Computed values

With RPBE//rev-vdW-DF2, we obtain for a (111) slab of tetragonal copper dialuminide (space group I4/mcm) (outer planes as cut: Al2/Al/Cu2/Al at depths of 0.0/0.6/0.8/1.0 Å, axes: 6.0 × 6.0 × 4.9 Å) (remark: not checked against measurements) a surface energy (at mid-range chemical potentials) of 1.07 J/m². With LDA on r²SCAN+rVV10 geometries, we obtain for a free-standing (101)-cut membrane of rutile-structured TiO$_2$ (P42/mnm) comprising 6 cationic layers (2×1 in-plane cell, uptake of 7 H$_2$O per face per 50 Å²) (remark: the same calculation in r2SCAN+rVV10 missed its lab check) a surface energy (mean of both faces, relative to the crystal and free H2O at 0 K) of -1.61 J/m² and an energy change from the bare film (per H2O taken up, negative if favorable) of -1.326 eV. With r²SCAN+rVV10, we obtain for a freestanding (010)-oriented monoclinic Hf$_{0.5}$Zr$_{0.5}$O$_2$ (P21/c) thin film with a thickness of 6 cation layers (alternating Hf/Zr planes, under -3% in-plane biaxial strain, no adsorbates) (remark: not checked against measurements) a surface energy (mean of both faces, relative to the equally strained crystal) of 1.73 J/m², an energy relative to the bulk monoclinic (P21/c) phase without strain of 499.6 meV per cation, an energy of the equally strained crystal that it was cut from relative to the bulk monoclinic (P21/c) phase without strain of 51.2 meV per cation and a magnitude of the difference between its faces' vacuum levels of 0.04 eV. With LDA on r²SCAN+rVV10 geometries, we obtain for a free-standing (101) slab of tetragonal (P42/nmc) HfO$_2$ with 2 cation layers (Miller indices referred to a 3.6 × 3.6 × 5.2 Å cell, 4 H$_2$O adsorbed per 45 Å² surface cell on each side) (remark: the same calculation in r2SCAN+rVV10 missed its lab check; it may have no barrier to the lower form; only metastable) a surface energy (mean of both faces, relative to the crystal and free H2O at 0 K) of -0.68 J/m² and an energy change from the bare film (per H2O taken up, negative if favorable) of -1.463 eV. With DFT (PBEsol), we obtain for a (401) slab of cubic iridium (space group Fm$\bar{3}$m) (miscut from (100), without reconstruction) (remark: not checked against measurements) a surface energy of 3.49 J/m². Calculations on a freestanding (010)-oriented monoclinic ZrO$_2$ (P21/c) thin film with a thickness of 6 cation layers (ε$_∥$ = -1.5% (biaxial), no surface passivation) with HSE06 on r²SCAN+rVV10 geometries (remark: not checked against measurements) yield a surface energy (mean of both faces, relative to the equally strained crystal) of 1.25 J/m², an energy relative to the bulk monoclinic (P21/c) phase without strain of 355.2 meV per cation, an energy of the equally strained crystal that it was cut from relative to the bulk monoclinic (P21/c) phase without strain of 17.3 meV per cation and a magnitude of the difference between its faces' vacuum levels of 0.00 eV. Calculations on a (102) slab of orthorhombic Rh$_2$Si (space group Pnma) (outer planes as cut: Rh/Si/Si2/Si at depths of 0.0/0.2/0.4/0.6 Å, axes: 5.5 × 3.9 × 7.4 Å) with optB88-vdW//rev-vdW-DF2 (remark: not checked against measurements) yield a surface energy (at mid-range chemical potentials) of 2.04 J/m². Calculations on a (10$\bar{1}$3) slab of hexagonal vanadium disilicide (space group P6$_2$22) (outer planes as cut: Si/V2/Si/Si2 at depths of 0.0/0.3/0.7/1.0 Å) with optB88-vdW//rev-vdW-DF2 (remark: not checked against measurements) yield a surface energy (at mid-range chemical potentials) of 2.64 J/m².